Simulation summary

Q: What does LAK on r2SCAN geometries give for an O atom (bonded to 1 In, 1 Ga and 1 Zn at 1.81 to 2.15 Å) in amorphous In-Ga-Zn-O (In:Ga:Zn = 2:1:2) (defect-free, melt-quenched sample 3) (remark: such values missed their lab check; a learned potential made the glass)?
A: The ¹⁷O quadrupolar coupling constant C_Q is 4.75 MHz.

Task: estimate the LAK on r2SCAN geometries result for an O atom (bonded to 1 In and 2 Ga; 2.71 Å from the defect) at an O vacancy (charge +2; the missing O was bonded to 2 In and 1 Ga; nearest metals In at 2.1 Å, Ga at 2.5 Å, In at 2.6 Å, In at 3.2 Å and In at 3.3 Å) in amorphous InGaO_x (In/Ga = 1/1) (remark: such values missed their lab check; a learned potential made the glass; includes a lasting rearrangement of the glass).
Answer: ¹⁷O quadrupolar coupling constant C_Q 4.66 MHz

Task: estimate the LAK on r2SCAN geometries result for an O atom (bonded to 1 In and 2 Ga; 2.99 Å from the defect) at an O vacancy holding one H (charge +1; as H on metal; the missing O was bonded to 1 In and 2 Ga; nearest metals Ga at 1.9 Å, In at 2.5 Å, Ga at 2.9 Å, Ga at 2.9 Å and Ga at 3.3 Å) in amorphous In-Ga-Zn oxide (In:Ga:Zn = 1:4:1) (remark: such values missed their lab check; a learned potential made the glass).
Answer: ¹⁷O quadrupolar coupling constant C_Q 5.47 MHz

Task: estimate the LAK on r2SCAN geometries result for an O atom (bonded to 1 Ga and 2 Zn at 1.84 to 1.97 Å) in amorphous InGaZnO4 (cooled at 270 K/ps) (defect-free, quenched sample 2) (remark: such values missed their lab check; a learned potential made the glass; the sign means little, as η is near 1).
Answer: ¹⁷O quadrupolar coupling constant C_Q 3.33 MHz

Task: estimate the LAK on r2SCAN geometries result for an O atom (bonded to 4 In; 3.24 Å from the defect) at interstitial H (charge -1; as a hydroxyl; nearest metals In at 2.5 Å, In at 2.7 Å, Zn at 2.8 Å, Zn at 2.8 Å and In at 2.9 Å) in amorphous In-Ga-Zn oxide (In:Ga:Zn = 2:1:1) (remark: such values missed their lab check; a learned potential made the glass; the structure isn't a minimum in HSE06; metals trap two of the electrons, and in HSE06 such forms are almost never as stable as charge +1; includes a lasting rearrangement of the glass).
Answer: ¹⁷O quadrupolar coupling constant C_Q -1.03 MHz

Task: estimate the r2SCAN meta-GGA result for an O atom (bonded to 3 In and 1 Ga; 3.31 Å from the defect) at an O vacancy (charge 0; the missing O was bonded to 2 In and 2 Zn; nearest metals In at 1.8 Å, Zn at 2.0 Å, Zn at 2.1 Å, In at 2.4 Å and Zn at 3.2 Å) in amorphous In-Ga-Zn-O (In:Ga:Zn = 3:1:1) (remark: such values missed their lab check; a learned potential made the glass).
Answer: ¹⁷O quadrupolar coupling constant C_Q -1.19 MHz and EFG asymmetry parameter η 0.87

Q: What does HSE06 on r2SCAN geometries give for an O atom (bonded to 2 Ga and 2 Zn; 2.95 Å from the defect) at interstitial H (charge -1; as a hydroxyl; nearest metals Ga at 2.4 Å, Zn at 2.5 Å, Zn at 2.5 Å, Zn at 2.6 Å and Zn at 3.0 Å) in amorphous GaZnO_x (Ga/Zn = 1/2) (remark: such values missed their lab check; a learned potential made the glass; it may ionize in a larger cell; metals trap two of the electrons, and in HSE06 such forms are almost never as stable as charge +1)?
A: The ¹⁷O quadrupolar coupling constant C_Q is 2.47 MHz.

Q: What does r2SCAN with semicore states give for an O atom (bonded to 2 In and 1 Ga at 1.83 to 2.18 Å) in amorphous InGaO_x (In/Ga = 3/1) (defect-free, melt-quenched sample 1) (remark: such values missed their lab check; a learned potential made the glass)?
A: The ¹⁷O quadrupolar coupling constant C_Q is 4.52 MHz.

Task: estimate the HSE06 on r2SCAN geometries result for an O atom (bonded to 1 In, 1 Ga and 2 Zn; to 1 In, 1 Ga and 1 Zn without the defect; 3.56 Å from the defect) at interstitial H (charge -1; as a hydroxyl; nearest metals Zn at 2.4 Å, Zn at 2.5 Å, Zn at 2.6 Å, In at 2.8 Å and Zn at 3.1 Å) in amorphous In-Ga-Zn oxide (In:Ga:Zn = 1:1:2) (remark: such values missed their lab check; a learned potential made the glass; it may ionize in a larger cell; metals trap two of the electrons, and in HSE06 such forms are almost never as stable as charge +1).
Answer: ¹⁷O quadrupolar coupling constant C_Q 1.75 MHz

Task: estimate the HSE06 on r2SCAN geometries result for an O atom (bonded to 1 Ga and 2 Zn at 1.79 to 1.93 Å) in amorphous GaZnO_x (Ga/Zn = 1/5) (defect-free, melt-quenched sample 2) (remark: such values missed their lab check; a learned potential made the glass).
Answer: ¹⁷O quadrupolar coupling constant C_Q -3.76 MHz

Task: estimate the r2SCAN meta-GGA result for an O atom (bonded to 4 Zn; 3.73 Å from the defect) at an O vacancy (charge 0; the missing O was bonded to 1 In and 3 Zn; nearest metals In at 1.3 Å, Zn at 1.7 Å, Zn at 2.4 Å, Zn at 2.6 Å and Zn at 3.5 Å) in amorphous InZnO_x (In/Zn = 1/2) (remark: such values missed their lab check; a learned potential made the glass).
Answer: ¹⁷O quadrupolar coupling constant C_Q 3.16 MHz and EFG asymmetry parameter η 0.43

Task: estimate the HSE06 on r2SCAN geometries result for an O atom (bonded to 2 In and 2 Ga; 3.22 Å from the defect) at an O vacancy (charge 0; the missing O was bonded to 3 In; nearest metals In at 1.8 Å, In at 2.0 Å, In at 2.6 Å, Ga at 3.4 Å and Ga at 4.0 Å) in amorphous In-Ga-Zn oxide (In:Ga:Zn = 1:2:1) (remark: such values missed their lab check; a learned potential made the glass; includes a lasting rearrangement of the glass).
Answer: ¹⁷O quadrupolar coupling constant C_Q -3.18 MHz

Task: estimate the r2SCAN meta-GGA result for an O atom (bonded to 4 In; 3.16 Å from the defect) at an O vacancy holding two H (charge +2; as one H on metal and a hydroxyl; the missing O was bonded to 3 In and 1 Zn; nearest metals In at 1.9 Å, In at 2.3 Å, Zn at 2.6 Å, In at 2.8 Å and In at 3.4 Å) in amorphous In-Ga-Zn oxide (In:Ga:Zn = 10:1:1) (remark: such values missed their lab check; a learned potential made the glass).
Answer: ¹⁷O quadrupolar coupling constant C_Q -1.25 MHz and EFG asymmetry parameter η 0.81

Q: What does HSE06 on r2SCAN geometries give for an O atom (bonded to 3 In and 1 Zn; 2.65 Å from the defect) at an O vacancy holding one H (charge -1; as H on metal; the missing O was bonded to 2 In, 1 Ga and 1 Zn; nearest metals In at 1.5 Å, In at 1.8 Å, In at 2.6 Å, In at 2.8 Å and Ga at 3.4 Å) in amorphous In-Ga-Zn oxide (In:Ga:Zn = 2:3:1) (remark: such values missed their lab check; a learned potential made the glass; metals trap two of the electrons, and in HSE06 such forms are almost never as stable as charge +1)?
A: The ¹⁷O quadrupolar coupling constant C_Q is -3.42 MHz.

Task: estimate the HSE06 on r2SCAN geometries result for an O atom (of a hydroxyl; neighbours In at 2.24 Å (which has 6 O), In at 2.31 Å (5 O), In at 2.33 Å (6 O); H at 0.982 Å; 0.98 Å from the defect) at interstitial H (charge -1; as a hydroxyl; nearest metals In at 2.4 Å, In at 2.6 Å, In at 2.6 Å, Ga at 2.7 Å and In at 3.0 Å) in amorphous In-Ga-Zn oxide (In:Ga:Zn = 5:1:3) (remark: such values missed their lab check; a learned potential made the glass; the structure isn't a minimum in HSE06; it may ionize in a larger cell; metals trap two of the electrons, and in HSE06 such forms are almost never as stable as charge +1).
Answer: ¹⁷O quadrupolar coupling constant C_Q -4.93 MHz and EFG asymmetry parameter η 0.42

Q: What does HSE06 on r2SCAN geometries give for an O atom (bonded to 1 In and 2 Ga; to 1 In, 1 Ga and 1 Zn without the defect; 3.45 Å from the defect) at an O vacancy (charge 0; the missing O was bonded to 3 Ga; nearest metals Ga at 1.4 Å, Ga at 1.6 Å, Ga at 3.3 Å, Zn at 3.3 Å and Zn at 3.3 Å) in amorphous In-Ga-Zn oxide (In:Ga:Zn = 1:3:2) (remark: such values missed their lab check; a learned potential made the glass)?
A: The ¹⁷O quadrupolar coupling constant C_Q is 4.49 MHz.